crystal & symmetry & case & theory & remark & result \\
\hline
Sc$_{4}$AgZn$_{2}$Al (10-10) surface & R-3m & 4.1 Å thick layer & PBEsol & - & electronic density of states near the Fermi level (within about 0.2 eV) 1.261 states/eV per atom \\
hcp calcium metal (0001) surface & P6$_{3}$/mmc & 12.8 Å thick layer & r2SCAN & doubtful & electronic density of states near the Fermi level (within about 0.2 eV) 1.288 states/eV per atom \\
WCo$_{2}$Pt (100) surface & I-4m2 & 9.1 Å thick layer & LDA & - & electronic density of states near the Fermi level (within about 0.2 eV) 1.363 states/eV per atom; spin polarisation in the vicinity of the Fermi level -35.49 %; largest local magnetic moment (spin contribution) 1.490 μB \\
MgLaCu$_{2}$Ga$_{2}$ (10-10) surface & P-3m1 & 11.0 Å thick layer & r2SCAN & - & electronic density of states near the Fermi level (within about 0.2 eV) 0.613 states/eV per atom \\
V$_{2}$WB$_{6}$ & P6/mmm & - & PBEsol & doubtful & electronic density of states near the Fermi level (within about 0.2 eV) 0.418 states/eV per atom \\
W3Cr2 & P4/mmm & - & PBEsol & - & electronic density of states near the Fermi level (within about 0.2 eV) 0.603 states/eV per atom \\
Sc4Ir2Pt & R-3m & (10-11) surface, 3.8 Å film & r2SCAN & - & electronic density of states near the Fermi level (within about 0.2 eV) 0.736 states/eV per atom \\
BaRuZnP (100) surface & P4/nmm & 7.9 Å thick layer & r2SCAN & - & electronic density of states near the Fermi level (within about 0.2 eV) 0.537 states/eV per atom \\
TaNbCrRu & P4mm & - & WC & - & electronic density of states near the Fermi level (within about 0.2 eV) 0.438 states/eV per atom; average Fermi velocity 3.610 10⁵ m/s \\
Co$_{3}$AgCu$_{2}$ (11-20) surface & P3m1 & 7.7 Å thick layer & optPBE-vdW & - & electronic density of states near the Fermi level (within about 0.2 eV) 0.876 states/eV per atom; spin polarisation in the vicinity of the Fermi level -59.00 %; largest local magnetic moment (spin contribution) 1.829 μB \\
TiW (110) surface & Cmme & 6.4 Å thick layer & BEEF-vdW & - & electronic density of states near the Fermi level (within about 0.2 eV) 1.589 states/eV per atom \\
PdZn$_{3}$ (100) surface & I4/mmm & 5.5 Å thick layer & r²SCAN+SOC & - & electronic density of states near the Fermi level (within about 0.2 eV) 0.342 states/eV per atom \\
ZrCoC (10-10) surface & P-62m & 5.1 Å thick layer & PBEsol & - & electronic density of states near the Fermi level (within about 0.2 eV) 0.793 states/eV per atom; largest local magnetic moment (spin contribution) 0.336 μB \\
MoSi2-type Au2Al & I4/mmm & (101) surface, 15.6 Å film & LDA & - & electronic density of states near the Fermi level (within about 0.2 eV) 0.238 states/eV per atom \\
Pd$_{6}$Sb$_{2}$P & P-62m & - & SCAN+rVV10 & - & electronic density of states near the Fermi level (within about 0.2 eV) 0.550 states/eV per atom \\
HfTi4C2N3 & I4mm & - & PBEsol & - & electronic density of states near the Fermi level (within about 0.2 eV) 0.337 states/eV per atom; G$_{H}$ 199.2 GPa; VRH-averaged elastic modulus E 481.3 GPa; elastic stiffness coefficient c$_{11}$ 539.5 GPa; elastic stiffness coefficient c$_{12}$ 182.4 GPa; elastic stiffness coefficient c$_{13}$ 115.9 GPa \\
Ta$_{2}$W$_{2}$Mo (10-11) surface & R-3m & 11.3 Å thick layer & HSE06 & - & electronic density of states near the Fermi level (within about 0.2 eV) 0.553 states/eV per atom \\
Cu$_{2}$Ni$_{3}$Ge$_{2}$ (0001) surface & R-3m & 12.3 Å thick layer & PBEsol & - & electronic density of states near the Fermi level (within about 0.2 eV) 0.444 states/eV per atom \\
Hf$_{2}$Ta$_{2}$C$_{3}$ & R3m & - & BEEF-vdW & - & electronic density of states near the Fermi level (within about 0.2 eV) 0.357 states/eV per atom \\
VSCl & C2/m & - & LDA & - & electronic density of states near the Fermi level (within about 0.2 eV) 0.678 states/eV per atom \\
Hf$_{3}$C$_{2}$ & R-3m & - & PBEsol & - & electronic density of states near the Fermi level (within about 0.2 eV) 0.446 states/eV per atom \\
Ag$_{7}$Cu (100) surface & Cmmm & 7.8 Å thick layer & LDA & - & electronic density of states near the Fermi level (within about 0.2 eV) 0.269 states/eV per atom \\
AgSnBi & I4mm & - & OFR2 & - & electronic density of states near the Fermi level (within about 0.2 eV) 0.476 states/eV per atom \\
ruthenium triiodide & P-31m & - & r²SCAN-L & - & electronic density of states near the Fermi level (within about 0.2 eV) 0.956 states/eV per atom; spin polarisation in the vicinity of the Fermi level -61.82 %; largest local magnetic moment (spin contribution) 0.616 μB \\
CaLa$_{4}$Te$_{5}$ (001) surface & I4/mmm & 16.0 Å thick layer & HSE06 & - & electronic density of states near the Fermi level (within about 0.2 eV) 0.368 states/eV per atom \\
TiTaMo$_{2}$ (110) surface & Cmcm & 10.3 Å thick layer & SOGGA & - & electronic density of states near the Fermi level (within about 0.2 eV) 1.183 states/eV per atom \\
Ti$_{2}$Nb (001) surface & I4/mmm & 17.5 Å thick layer & HISS & - & electronic density of states near the Fermi level (within about 0.2 eV) 1.204 states/eV per atom \\
Zr2Ni3Sn2 & R3m & (11-20) surface, 6.5 Å film & PBEsol & - & electronic density of states near the Fermi level (within about 0.2 eV) 0.953 states/eV per atom \\
CaMnSb$_{2}$ & P4/nmm & - & HSE06 & not the ground state & electronic density of states near the Fermi level (within about 0.2 eV) 0.325 states/eV per atom; spin polarisation in the vicinity of the Fermi level 0.43 %; largest local magnetic moment (spin contribution) 4.285 μB \\
Sr2NiH5 & I4mm & (100) surface, 10.3 Å film & r²SCAN+rVV10 & - & electronic density of states near the Fermi level (within about 0.2 eV) 0.371 states/eV per atom \\
ScPt2In & P4/mmm & - & SCAN+rVV10 & - & electronic density of states near the Fermi level (within about 0.2 eV) 0.394 states/eV per atom; average Fermi velocity 6.323 10⁵ m/s \\
Cu$_{5}$Zn$_{2}$Al & I4/mmm & - & LDA & - & electronic density of states near the Fermi level (within about 0.2 eV) 0.270 states/eV per atom \\